* WC-type molybdenum monocarbide, under biaxial strain of +3% in the (10-10) plane, other dimensions fixed: sX-LDA density of states N(E) averaged over approximately EF ± 0.2 eV 0.187 states/eV per atom, Fermi velocity averaged over the Fermi surface 5.874 10⁵ m/s
* WSiC2 in P63mc: AM05 density of states N(E) averaged over approximately EF ± 0.2 eV 0.354 states/eV per atom
* YPt3P in P4mm, -3% biaxial strain in the (001) plane, other dimensions held: HSEsol density of states N(E) averaged over approximately EF ± 0.2 eV 0.278 states/eV per atom, strain energy 44.89 meV per atom, avg. in-plane stress (+ = tension) -15.47 GPa
* Cu2CdPbS2Se2 in Fmm2, at the lattice parameters of Cu2CdVS2Se2: DFT-LDA density of states N(E) averaged over approximately EF ± 0.2 eV 0.137 states/eV per atom